1. Ru (Fm-3m), (110) surface, 12.0 Å film: PBEsol density of states within about 0.2 eV of the Fermi level 1.160 states/eV per atom
2. cubic HfAuCuZn (F-43m): LDA density of states within about 0.2 eV of the Fermi level 0.357 states/eV per atom, mean Fermi velocity 5.934 10⁵ m/s